{"compound": "otherwise H-terminated Si(110)", "system": "band of the Si-H stretch of SiH bonded to three Si (one mode per cell) at the reacting site after the step SiH2Cl2(g) → SiHCl2* + H* (at two bonded surface atoms (bare Ge and bare Ge)), 1.3 nm² cell", "method": "rev-vdW-DF2", "remark": "the product may have lower forms", "average bond length for the stretching mode [Å]": 1.504}
{"compound": "adsorbate-free Ru(0001)", "system": "band of the antisymmetric C-H stretch of CH3 bonded to Ru and Si (2 modes per cell) at the reacting site before the step Cl* + SiMe3* → SiMe3Cl (earlier: SiMe3Cl dissociates at its bond to Cl), 1.0 nm² cell", "method": "DFT-PBEsol", "average bond length for the stretching mode [Å]": 1.103}
{"compound": "hydroxylated α-Al2O3(0001) surface with 15.3 bridging OH groups per nm²", "system": "band of the C-H stretch of CH3 bonded to O (one mode per cell) at the reacting site after the step O-H* + Hf(MeCp)2Me(OMe) → O-Hf(MeCp)2(OMe)* + CH4, 1.4 nm² cell", "method": "r²SCAN+rVV10", "remark": "the product may have lower forms", "average bond length for the stretching mode [Å]": 1.098, "Cartesian spring constant between the bonded atoms along the internuclear axis [eV/Å²]": 28.1}
{"compound": "adsorbate-free Cu(111)", "system": "band of the C-C stretch of CH bonded to two C (mixed with the bend of CH bonded to two C; the 3rd highest in wavenumber of 3 such; one mode per cell) at the reacting site after the step aniline → NHPh* + H* (aniline dissociates at a bond to H), 0.9 nm² cell", "method": "r²SCAN+rVV10", "remark": "the product may have lower forms", "average bond length for the stretching mode [Å]": 1.395, "Cartesian spring constant between the bonded atoms along the internuclear axis [eV/Å²]": 31.3, "assigned motion's contribution to the vibrational band [%]": 44}
{"compound": "one-third dissociated H2S monolayer on zinc-blende ZnS(110) (one molecule per surface Zn, fragments SH and H)", "system": "band of the S-H stretch of SH2 bonded to Zn (the 2nd highest in wavenumber of 6 such; 3 modes per cell), 1.2 nm² cell", "method": "DFT-PBEsol", "average bond length for the stretching mode [Å]": 1.388}
{"compound": "amorphous SiO2 with 4.1 OH per nm²", "system": "band of the symmetric Si-Cl stretch of Cl bonded to Si (one mode per cell) at the reacting site after the step O-H* + Si2Cl6 → O-Si(SiCl3)Cl2* + HCl (SiCl3 = trichlorosilyl), 1.5 nm² cell", "method": "rev-vdW-DF2", "remark": "one small patch, and a learned potential made the glass; the product may have lower forms", "average bond length for the stretching mode [Å]": 2.054}
{"compound": "GaN(10-10) surface with each top-layer Ga capped by one NH2 and each top-layer N by one H", "system": "band of the antisymmetric N-H stretch of weakly hydrogen-bonded NH2 bonded to Ga (6 modes per cell), 1.0 nm² cell", "method": "r²SCAN+rVV10", "average bond length for the stretching mode [Å]": 1.017, "Cartesian spring constant between the bonded atoms along the internuclear axis [eV/Å²]": 40.3}
{"compound": "AlN(10-10) surface with each top-layer Al capped by one NH2 and each top-layer N by one H", "system": "band of the N-C stretch of CH3 bonded to N (mixed with the C-C stretch of CH3 bonded to C; the 2nd highest in wavenumber of 3 such; one mode per cell) at the reacting site after the step N-H* + Hf(NEtMe)4 → N-Hf(NEtMe)3* + HNEtMe, 0.9 nm² cell", "method": "DFT-PBEsol", "remark": "the product may have lower forms", "average bond length for the stretching mode [Å]": 1.448}
{"compound": "clean Si0.25Ge0.75(001)-2×1", "system": "band of the Si-H stretch of SiH3 bonded to Si (the higher in wavenumber of 2 such; one mode per cell) at the reacting site after the step Si2H6(g) → Si2H5* + H* (at the two atoms of one dimer (bare Si and bare Si)), 2.5 nm² cell", "method": "rev-vdW-DF2", "remark": "the product may have lower forms", "average bond length for the stretching mode [Å]": 1.497}
{"compound": "InP(100)-(2×2), ending in P dimers with one H each", "system": "band of the P-H stretch of PH bonded to two In and P (4 modes per cell), 1.4 nm² cell", "method": "r²SCAN+rVV10", "average bond length for the stretching mode [Å]": 1.415, "Cartesian spring constant between the bonded atoms along the internuclear axis [eV/Å²]": 20.2}
{"compound": "H-covered In0.5Ga0.5P(001)-2×2", "system": "band of the P-H stretch of PH bonded to Ga, In and P (one mode per cell) at the reacting site before the step PH3(g) + H* → PH2* + H2(g) (at a surface P atom; with one H on each dimer), 1.3 nm² cell", "method": "rev-vdW-DF2", "average bond length for the stretching mode [Å]": 1.427}
{"compound": "hydroxylated (-111) face of monoclinic-phase HfO2 with singly coordinated OH at 2.3 nm⁻² and bridging OH at 2.3 nm⁻²", "system": "band of the O-H stretch of weakly hydrogen-bonded OH bonded to Hf (the lower in wavenumber of 2 such; one mode per cell) at the reacting site after the step O-H* + HfI4 → O-HfI3* + HI, 1.3 nm² cell", "method": "DFT-PBEsol", "remark": "the product may have lower forms", "average bond length for the stretching mode [Å]": 0.982}
{"compound": "Ge(100)-2×1 saturated with one OH and one H per dimer (OH groups aligned on one side of the row)", "system": "band of the Ge-H stretch of GeH bonded to three Ge (one mode per cell) at the reacting site before the step O-H* + Hf(NMe2)4 → O-Hf(NMe2)3* + HNMe2, 1.3 nm² cell", "method": "rev-vdW-DF2", "average bond length for the stretching mode [Å]": 1.555}
{"compound": "amorphous Si3N4 slab bearing 4.3 NH2 and 4.3 NH per square nanometer of surface", "system": "band of the antisymmetric N-H stretch of hydrogen-bonded NH2 bonded to Si (one mode per cell), 1.2 nm² cell", "method": "DFT-PBEsol", "remark": "one small patch, and a learned potential made the glass", "average bond length for the stretching mode [Å]": 1.019}